Computed values

PBEsol gives Ca2MgAl2Se6 [P1] a bulk elastic modulus of 26 GPa.

SevenNet-l3i5 (machine-learned potential) predicts that LaCu2GeSi [I4mm, tetragonal] has a bulk elastic modulus of 97 GPa.

MACE-MPA-0 (machine-learned potential) predicts that TiIrCuGa [F-43m, cubic] has a bulk elastic modulus of 182 GPa.

PBEsol predicts that In3CrNi2O6 [C2/m, monoclinic] has a bulk elastic modulus of 149 GPa.